Simulation summary

Task: estimate the LDA result for HfO2 in space group Pca2₁ (No. 29) (film orientation (001), biaxial strain +1%, switching mode uniform, path via Pbcm with O through the cation planes) (remark: the same calculation in r2SCAN+rVV10 missed its lab check; real films switch at far lower fields).
Answer: intrinsic coercive field from the path's steepest slope (forward) 17.7 MV/cm and intrinsic coercive field from the path's steepest slope (backward) 17.6 MV/cm

Q: What does rev-vdW-DF2//r2SCAN+rVV10 give for N adsorbed on clean Ni(100), coverage 4.2 nm⁻² (surface unit cell of 0.96 nm²) (remark: its electronic state is in doubt; r2SCAN+rVV10 missed its lab check on level shifts)?
A: The work function is 5.44 eV and the change in work function from the unmodified surface is 0.25 eV.

Task: estimate the transition-state theory on r2SCAN+rVV10 result for the reaction Ru(tmm)(CO)3 → Ru(tmm)(CO)2* + CO (Ru(tmm)(CO)3 = tricarbonyl(trimethylenemethane)ruthenium) at a full inhibitor layer of pyridine (bound by pyridine + H* → C5H6N*; 1.4 per nm²) on amorphous TiO2 film surface with an areal OH density of 4.1/nm² (supercell area 1.46 nm², p_gas = 10 Pa) (remark: not checked against measurements; an unconfirmed saddle; one patch of a glass that a learned potential made; the reference layer relaxed to a lower form; the separated products may be too high; with estimated vibrations).
Answer: log10 of the net rate per site in s⁻¹, ignoring competing reactions (150 °C) -13.5, log10 of the net rate per site in s⁻¹, ignoring competing reactions (250 °C) -11.1 and log10 of the net rate per site in s⁻¹, ignoring competing reactions (350 °C) -9.4

Task: estimate the LAK on r2SCAN geometries result for a Ga atom (bonded to 4 O at 1.78 to 1.94 Å) in amorphous indium gallium zinc oxide with an atomic ratio of In:Ga:Zn = 1:2:1 (quenched, defect-free, sample ID 1) (remark: such values missed their lab check; a learned potential made the glass).
Answer: quadrupole coupling C_Q of ⁷¹Ga 22.7 MHz